Simulation summary

RPBE//r2SCAN+rVV10 predicts that the reaction SiH4(g) → SiH3* + H* (dissociative adsorption) at two neighbouring rebonded atoms at a step's foot (bare Si and bare Si) on clean Si(001)-2x1, rebonded SB-stepped (4.73 nm² cell) (remark: r2SCAN+rVV10 missed its lab check on barriers; the steps were kept buckled, though a level form with spins is lower in some methods) has an activation barrier relative to the adsorbed state of 0.10 eV and a transition state energy with respect to the isolated reactants of 0.13 eV.